{"compound": "H-terminated Si(100)-(2×1) (one H per dimer atom)", "system": "band of the C-C stretch of CH bonded to two C and Hf (mixed with the bend of CH bonded to two C and Hf; C-C stretch of CH3 bonded to C; the highest in wavenumber of 3 such; 2 modes per cell) at the reacting site after the step Si-H* + Hf(MeCp)2Me(OMe) → Si-Hf(MeCp)2(OMe)* + CH4, 1.2 nm² cell", "method": "DFT (PBEsol)", "remark": "not checked against measurements; the product may have lower forms", "infrared intensity per cell for polarization perpendicular to the surface [km/mol]": 7.8}